CCCHC(C)O/Rh(100) adsorption system / rev-vdW-DF2 / q_ads (Bader): -0.95 e / ΔΦ_ads at an area of 1.16 nm² per adsorbate: 0.34 eV / highest harmonic wavenumber of the adsorbate: 3083 1/cm